Calculated properties

HSE06 predicts that a nearest-neighbor N<sub>O</sub>–N<sub>O</sub> pair in anatase (TiO<sub>2</sub>) (global-minimum configuration found for each charge state) (remark: the pair may not be bound; not checked against measurements) has a lowest principal value of the elastic dipole (positive if it expands the crystal) (charge -2, Fermi level at the valence band top) of 1.7 eV, a middle principal value of the elastic dipole (positive if it expands the crystal) (charge -2, Fermi level at the valence band top) of 10.1 eV and a highest principal value of the elastic dipole (positive if it expands the crystal) (charge -2, Fermi level at the valence band top) of 10.3 eV.

HSE06-D3(BJ)//r2SCAN+rVV10 predicts that the etch step (*CH2)(*O)2SiF + HF(g) + HF(g) → (*CH2)(*O)SiF2 + *OH + HF(g) (HF breaking the Si-O back bond, with a second HF as the proton's relay; CH2 in place of one of the site's O neighbours) on α-cristobalite SiO2(101) with 4.9 single silanols per nm² (1.63 nm² cell) has a calculated gap of the thin slab with its surface states (before the step) of 7.75 eV, a highest occupied level of the slab (before the step, relative to vacuum) of -9.10 eV, a lowest unoccupied level of the slab (before the step, relative to vacuum) of -1.35 eV, a calculated gap of the thin slab with its surface states (at the transition state) of 7.58 eV, a calculated gap of the thin slab with its surface states (after the step, with any gaseous product gone) of 7.60 eV and a highest occupied level of the slab (after the step, with any gaseous product gone, relative to vacuum) of -8.98 eV.

ωB97X-D3(BJ) gives gaseous MoCp2Br2⁺ (doublet, cation of: dibromobis(cyclopentadienyl)molybdenum) a zero-point energy of 4.790 eV.

transition-state theory on CCSD(T)//PBE0-D3(BJ) predicts that the gas-phase reaction GaMe2(OiPr) + NH3 → GaMe(NH2)(OiPr) + CH4 (remark: not checked against measurements; the barrier from the reactants' complex may be much higher) has a log10 of the rate per molecule in s⁻¹ under 100 Pa of the co-reactant (200 °C) of -8.3, a log10 of the rate per molecule in s⁻¹ under 100 Pa of the co-reactant (300 °C) of -6.5 and a log10 of the rate per molecule in s⁻¹ under 100 Pa of the co-reactant (400 °C) of -5.2.

ωB97M-V//ωB97X-D3(BJ) gives dissociative electron attachment to gas-phase SnF<sub>2</sub>Br<sub>2</sub> yielding F⁻ and SnFBr<sub>2</sub> (remark: not checked against measurements) a thermochemical threshold energy at 0 K of 1.21 eV.

HISS gives fluorine incorporated in place of oxygen in an amorphous oxide of In, Ga and Zn in the atomic ratio 10:1:1 (O site, pre-defect bonds to In of 2.09/2.15/2.18 Å, E<sub>F</sub> = E<sub>C</sub>, vs. ½F<sub>2</sub> and ½O<sub>2</sub>) (remark: a learned potential made the glass; not checked against measurements; one site in one model) a formation energy (charge +1) of -1.14 eV.

ωB97M-V//ωB97X-D3(BJ) predicts that the gas-phase dissociation SiI(NMe2)3⁻ → Si(NMe2)3⁻ + I (remark: not checked against measurements; the ion is at best metastable; a dipole-bound anion wouldn't show in this basis) has a dissociation energy at 0 K of 2.18 eV.

rev-vdW-DF2 gives dissociation of adsorbed cyclo[C(CHCH<sub>2</sub>)CHCHCHCH] into cyclo[C(CHCH)CHCHCHCH]* and H* on Ru(10-11) a C-H distance in the transition state (breaking bond) of 1.63 Å, a magnitude of the transition state's imaginary frequency (rigid slab) of 807 cm-1, a net Bader charge on the adsorbate in the transition state of -0.77 e and a zero-point correction to the forward barrier of -0.13 eV.

rev-vdW-DF2 predicts that the O/Ir(111) penetration TS (the most weakly bound atom of an adsorbed layer of 10.3 O atoms/nm² (6 per cell), with the others left on the surface, between its most stable site up to 2.15 Å deep and that 2.15 to 4.3 Å deep) has a height of O above the clean surface's top atoms of -3.18 Å, a distance from O to the nearest Ir of 1.89 Å, a distance from O to the nearest other O of the layer of 5.00 Å and a Bader charge of O of -0.83 e.

transition-state theory with Eckart tunneling on PW6B95-D3(BJ)//ωB97X-D3(BJ) predicts that the gas-phase reaction MoOCl4 + SiF(OSiH3)3 → MoOCl3F + SiCl(OSiH3)3 (second reactant: a molecular model of a fluoride; surface modeled: silica) (remark: not checked against measurements) has a log10 of the rate constant in cm³ molecule⁻¹ s⁻¹ (100 °C, high-pressure limit) of -27.8, a log10 of the rate constant in cm³ molecule⁻¹ s⁻¹ (200 °C, high-pressure limit) of -25.4, a log10 of the rate constant in cm³ molecule⁻¹ s⁻¹ (300 °C, high-pressure limit) of -23.7 and a log10 of the rate constant in cm³ molecule⁻¹ s⁻¹ (400 °C, high-pressure limit) of -22.5.

HSE06 gives a nearest-neighbor O<sub>i</sub>–Si<sub>La</sub> pair in A-type La<sub>2</sub>O<sub>3</sub> (global-minimum configuration found for each charge state) (remark: the pair may not be bound; not checked against measurements) a transition level above the valence band top at a hydrostatic volume change of -1.5% (+1/-1) of 1.635 eV, a transition level above the valence band top at a hydrostatic volume change of +1.5% (+1/-1) of 1.664 eV, a transition level above the valence band top at -2% biaxial strain in the (001) plane (+1/-1) of 1.686 eV, a transition level above the valence band top at +2% biaxial strain in the (001) plane (+1/-1) of 1.516 eV, a transition level above the valence band top at -1% strain under uniaxial stress along [100] in the most favourable orientation (+1/-1) of 1.608 eV and a transition level above the valence band top at +1% strain under uniaxial stress along [100] in the most favourable orientation (+1/-1) of 1.642 eV.

HSE06 predicts that polar o-ZrO<sub>2</sub> co-doped on the cation sublattice with In (12.5%) and Nb (12.5%) (fully relaxed, one Zr<sub>24</sub>In<sub>4</sub>Nb<sub>4</sub>O<sub>64</sub> special quasirandom structure (SQS), single-domain, x_1 along the long axis and x_3 along P, with P referenced to fluorite) (remark: not checked against measurements) has a piezoelectric constant e33 of -2.01 C/m², a piezoelectric constant e31 of -3.79 C/m², a piezoelectric constant e32 of -2.35 C/m², a piezoelectric constant e15 of -0.58 C/m² and a piezoelectric constant e24 of 0.56 C/m².

rev-vdW-DF2 predicts that W_6/AlN(10-10) (clean surface) (lowest-energy isomer identified, without surface reaction) (remark: the same calculation in r2SCAN+rVV10 missed its lab check; a larger cell may hold a lower, longer shape; the flat form isn't level) has a binding energy per atom against isolated adatoms (positive if bound) of 2.61 eV, an energy to detach one atom as an isolated adatom of 3.40 eV, an energy per atom relative to the bulk metal of 2.38 eV, a binding energy per atom against free atoms (positive if bound) of 6.36 eV, an energy to split into adsorbed clusters of 4 and 2 atoms of 3.73 eV and an energy to split into adsorbed clusters of 3 and 3 atoms of 3.50 eV.

RPBE on rescaled rev-vdW-DF2 geometries predicts that Ga in place of one Ti atom 1.3 Å below the Al-terminated Al3Ti(110) surface (Ga relaxes off the site) (remark: the same calculation in rev-vdW-DF2 missed its lab check on pure metals) has a substitution energy (Ga taken from gaseous GaH3 minus 3/2 H2, Ti returned to solid Ti) of 0.48 eV and a segregation energy (from the like site 4.0 Å deep, negative if this site is favored) of -0.09 eV.

r2SCAN+rVV10 gives a surface Hf atom (bonded to 7 O, and to O of the adsorbate; 3.7 Å below the adsorbate-free surface's top heavy atom) beside reacted HCOOH (split into CHO2 (on Hf) and H (on O)) on amorphous HfO2 with 6.7 OH per nm² (coverage 0.84 per nm²) (remark: one small patch, and a learned potential made the glass; other products may be lower) a shortest bond length Hf-O of 2.02 Å, a longest bond length Hf-O of 2.34 Å and a bond length Hf-O (to the adsorbate) of 2.37 Å.

HISS + one-dimensional multiphonon theory with HSE06 coupling predicts that a nearest-neighbor H<sub>i</sub>–N<sub>C</sub> pair in 4H-SiC (k configuration on the C sublattice, M(q = +1) = 1 μ_B, M(q = 0) = 0 μ_B) (remark: one charge is never the lowest (negative U); such values missed their lab check badly, and real capture can be far faster) has a direct multiphonon capture cross-section at 300 K (hole capture at charge 0) of 5.5e-15 cm².